First-principles data

TiAg4Zn5 (#123) / r2SCAN / DOS at the Fermi level: 0.30 per eV per atom
CsRb2LuTe3 (C2/m) / r2SCAN+rVV10 / mean atomic volume: 49 Å³ per atom